Calculated properties

- bare TiN(100), reaction EtSH → SEt* + H* (by S-H scission, with the H going to the surface's N; EtSH = ethanethiol), 1.16 nm² cell: r2SCAN+rVV10 length of the new H-N bond in the product 1.05 Å
- amorphous Si3N4 with 4.3 NH2 and 4.3 NH per 100 Å² of surface, reaction BuSH → SBu* + H* (by S-H scission, opening one of the surface's Si-N bonds; BuSH = butanethiol), surface cell area 1.16 nm²: r2SCAN+rVV10 (remark: its edge-sharing tetrahedra may be unusually reactive; one patch of a glass that a learned potential made; the slab has a lower form) length of the new H-N bond in the product 1.01 Å, length of the new S-Si bond in the product 2.20 Å